{"formula": "Ta3Nb2Ge4", "sg": "P2_1/c, monoclinic", "xc": "DFT (r2SCAN)", "net moment [μB/atom]": 0.0}
{"formula": "Cu16Cd7NiSn8S32", "sg": "Fmm2, orthorhombic", "xc": "r2SCANh", "calculated band gap [eV]": 1.1}
{"formula": "BaErCuS3", "sg": "Cmcm, orthorhombic", "xc": "r2SCAN+rVV10", "volume [Å³/atom]": 22}
{"formula": "Cd2SeS", "sg": "I-42d", "xc": "DFT (r2SCAN)", "binding energy of a hydrogen-like donor [meV]": 19.3, "orbital radius of a hydrogen-like donor [Å]": 38.7, "static permittivity that screens a point charge": 9.6}
{"formula": "Nb10Ge6B", "sg": "P-31m, trigonal", "xc": "DFT (r2SCAN)", "volume [Å³/atom]": 16}
{"formula": "full-Heusler Fe2VAl", "xc": "r2SCAN+rVV10", "net moment [μB/atom]": 0.0}
{"formula": "CrAsO4", "sg": "I4_1md, tetragonal", "case": "(100) facet", "xc": "r2SCAN+U", "surface energy [J/m2]": 1.0}
{"formula": "La3Cu4Sn4", "sg": "Immm, orthorhombic", "xc": "DFT (r2SCAN)", "bulk modulus [GPa]": 77}
{"formula": "La5Ge3", "sg": "P6_3/mcm, hexagonal", "xc": "DFT (r2SCAN)", "remark": "the magnetic order is undecided", "largest atomic moment [μB]": 0.15, "magnetisation [T]": 0.07, "size of the spin polarisation at Fermi level [%]": 27}
{"formula": "K2Cu2ZrS4", "sg": "C2/m", "case": "neutral S vacancy", "xc": "DFT (r2SCAN)", "change of the net moment by a vacancy [μB]": 0.00}
{"formula": "ZnIn2GeN4", "sg": "I-42m, tetragonal", "xc": "hybrid DFT (HSE06)", "calculated band gap [eV]": 1.5}
{"formula": "Mn3InN", "sg": "Pm-3m", "case": "(100) surface", "xc": "DFT-PBEsol", "surface energy [J/m2]": 1.7}
{"formula": "Zr2ZnGa3", "sg": "Cm, monoclinic", "case": "(001) facet", "xc": "DFT (r2SCAN)", "surface energy [J/m2]": 1.6}
{"formula": "monoclinic Bi2Te2O5(TeO3)2", "xc": "DFT (r2SCAN)", "density-of-states mass of the electrons [mₑ]": 2.41, "density-of-states mass of the holes [mₑ]": 5.57, "electrons' least distance to the next band, among the states near their edge [eV]": 0.00, "electron mass in the lightest direction [mₑ]": 0.81, "electron mass in the heaviest direction [mₑ]": 5.76, "distance from the electrons' edge to the other spin's [eV]": 0.00}
{"formula": "ScNi2Ge", "sg": "P63/mmc", "case": "(0001) surface, no spin", "xc": "DFT (r2SCAN)", "surface energy [J/m2]": 1.7}
{"formula": "LiSc2Au3", "sg": "P-3m1, trigonal", "xc": "DFT (r2SCAN)", "net moment [μB/atom]": 0.0}
{"formula": "AuSe2", "sg": "P2_1/m, monoclinic", "xc": "r2SCAN+rVV10", "density [g/cm³]": 8.59, "energy above competing phases [meV/atom]": 13, "cohesive energy [eV/atom]": 3.12, "states at Fermi level [per eV per atom]": 0.07}
{"formula": "CoSn(BO3)2", "sg": "R-3, rhombohedral", "xc": "r2SCAN+U", "density [g/cm³]": 5.08, "energy above competing phases [meV/atom]": -5}
{"formula": "Pd4Ag", "sg": "R-3m", "case": "(01-15) surface", "xc": "DFT (r2SCAN)", "work function [eV]": 5.0}
{"formula": "Ag2CuSbS4", "sg": "I-42m, tetragonal", "xc": "hybrid DFT (HSE06)", "calculated band gap [eV]": 0.7}
{"formula": "Ag16Ge7O20(PO4)", "sg": "P1", "case": "(01-1) surface", "xc": "DFT (r2SCAN)", "surface energy [J/m2]": 0.7}
{"formula": "Th2Ge", "sg": "I4/mcm, tetragonal", "xc": "r2SCAN+rVV10", "calculated band gap [eV]": 0.0}
{"formula": "MgHf16Zr16N32", "sg": "R3m", "case": "no spin", "xc": "DFT (r2SCAN)", "calculated band gap [eV]": 0.0}
{"formula": "CsHgSbSe3", "sg": "Cmc2_1, orthorhombic", "case": "(111) facet", "xc": "r2SCAN+rVV10", "surface energy [J/m2]": 0.3}